Mg₃Sc₄Cu (No. 123) was studied in HSE12, where its density of states within about 0.4 eV of the Fermi energy equals 0.514 states/eV per atom.
The (010) face of Nb₃WMo₂ (No. 8) (4.8 Å film) was studied in optB88-vdW (remark: doubtful: it includes the strain energy of another functional's geometry), where its surface energy γ equals 3.2 J m⁻².
The (001) surface of LaRhAl2 (Cmcm) (10.9 Å film) was studied in r²SCAN+SOC, where its density of states within about 0.2 eV of the Fermi energy equals 0.614 states/eV per atom.
SrPd4Ag (F-43m) was studied in DFT (PBEsol), where its ΔEf equals -0.3 eV per atom.
Copper-site lead (Pb_Cu) in AgCu₂PS₄ (No. 31) (1 in 8) was studied in hybrid DFT (HSE06) (remark: doubtful), where its calculated max. energy gap near EF equals 0.820 eV.
Neutral carbon at an interstitial site (Cᵢ) in SrPt₆Ga₄ (No. 187) (33-atom cell) was studied in optPBE-vdW, where its density of states within about 0.4 eV of the Fermi energy equals 0.375 states/eV per atom.
The (110) face of Hf₃Pd₅ (No. 123) (7.2 Å film) was studied in DFT (PBEsol) (remark: doubtful), where its density of states within about 0.2 eV of the Fermi energy equals 0.566 states/eV per atom.
Within DFT (r2SCAN), GeSi₈C (No. 8) is found to have an a-axis length of 19.36 Å, a lattice parameter b of 3.696 Å and a unit cell dimension c of 5.234 Å.